We ran r2SCAN on a Mg-on-In substitution (MgIn) in cubic InAu2Lu [Fm-3m, No. 225] (1/8 substitution) and found that its lattice constant a is 6.861 Å, its mean distance from the doped site to its 8 nearest neighbours is 2.857 Å and its change in volume per atom is -0.361 %. We ran r2SCAN on a Pb-on-Ga substitution (PbGa) in tetragonal GaInCu2Te4 [I-4, No. 82] (1/4 substitution) and found that its lattice constant a is 6.179 Å, its lattice constant c is 12.39 Å, its mean distance from the doped site to its 4 nearest neighbours is 2.987 Å and its change in volume per atom is 2.570 %. When a Ti-on-Hf substitution (TiHf) (site 4 of 5) in trigonal NbHf5CN5 [P3m1, No. 156] (1/15 substitution) is calculated with PBE, the lattice constant a is 3.208 Å, the lattice constant c is 15.68 Å, the mean distance from the doped site to its 6 nearest neighbours is 2.254 Å and the change in volume per atom is -0.839 %. We ran r2SCAN on an In-on-Sn substitution (InSn) in orthorhombic SnCa2Ge [Amm2, No. 38] (In doping level: 25%) and found that its lattice constant a is 4.217 Å, its lattice constant b is 4.700 Å, its lattice constant c is 11.18 Å, its mean distance from the doped site to its 2 nearest neighbours is 2.759 Å and its change in volume per atom is 0.356 %. When a Cl-on-Se substitution (ClSe) in hexagonal Mo3CsSe3 [P63/m, No. 176] (1/12 substitution) is calculated with PBEsol, the lattice constant a is 9.546 Å, the lattice constant c is 4.467 Å, the mean distance from the doped site to its 4 nearest neighbours is 2.605 Å and the change in volume per atom is -0.252 %. We ran PBEsol on a Mo-on-Ta substitution (MoTa) in tetragonal TaHf3C4 [P4/mmm, No. 123] (1/4 substitution) and found that its lattice constant a is 3.225 Å, its lattice constant c is 9.083 Å, its mean distance from the doped site to its 6 nearest neighbours is 2.264 Å and its change in volume per atom is -0.429 %. When a Ga-on-B substitution (GaB) in wurtzite BP [P63mc, No. 186] (1/18 substitution) is calculated with PBE, the lattice constant a is 3.236 Å, the lattice constant c is 5.367 Å, the mean distance from the doped site to its 4 nearest neighbours is 2.221 Å and the change in volume per atom is 3.623 %. When Ga substituting for Si (site 2 of 4) in Si3C2Ge [Pmm2] (1 in 12) is calculated with PBEsol, the lattice constant a is 3.128 Å, the lattice constant b is 10.53 Å, the lattice constant c is 4.832 Å, the mean distance from the doped site to its 2 nearest neighbours is 2.144 Å and the change in volume per atom is 1.159 %. We ran rev-vdW-DF2 on a Ta-on-Mo substitution (TaMo) in hexagonal MoWSe2Te2 [P-6m2, No. 187] (1/4 substitution) and found that its lattice constant a is 3.411 Å, its lattice constant c is 13.70 Å, its mean distance from the doped site to its 6 nearest neighbours is 2.757 Å and its change in volume per atom is 0.571 %. We ran PBEsol on MoSi2-type AlAu2 [I4/mmm, No. 139] and found that its lattice constant a is 3.331 Å, its lattice constant c is 8.731 Å, its density is 14.43 g/cm³, its mean distance to the nearest neighbour is 2.724 Å and its shortest distance between two atoms is 2.724 Å. We ran PBE+D3(BJ) on an In-on-Sn substitution (InSn) in trigonal SnHf2Te6 [P-3m1, No. 164] (1/4 substitution) and found that its lattice constant a is 3.948 Å, its lattice constant c is 19.73 Å, its mean distance from the doped site to its 6 nearest neighbours is 2.924 Å and its change in volume per atom is -0.346 %. We ran PBE on Zn substituting for Li in LiAlO2 [P41212] (12.5% Zn) and found that its lattice constant a is 5.281 Å, its lattice constant c is 6.368 Å, its mean distance from the doped site to its 4 nearest neighbours is 2.138 Å and its change in volume per atom is 3.091 %. We ran PBEsol on Al3As2Sb [Imm2] and found that its lattice constant a is 4.131 Å, its lattice constant b is 12.39 Å and its lattice constant c is 5.838 Å. We ran PBE+D3(BJ) on monoclinic BiSb3Se3Te3 [Cm, No. 8] and found that its lattice constant a is 7.233 Å, its lattice constant b is 4.176 Å and its lattice constant c is 19.46 Å. We ran PBE on a Ba-on-Sc substitution (BaSc) in rock-salt ScN (1/16 substitution) and found that its lattice constant a is 4.601 Å, its mean distance from the doped site to its 6 nearest neighbours is 2.504 Å and its change in volume per atom is 5.660 %. When body-centered cubic Ag is calculated with PBEsol, the lattice constant a is 3.223 Å, the density is 10.70 g/cm³, the mean distance to the nearest neighbour is 2.792 Å and the mean distance from Ag to its 8 nearest neighbours is 2.792 Å. Experiment gives Ag (cubic, Fm-3m) a density of 10.49 g/cm³.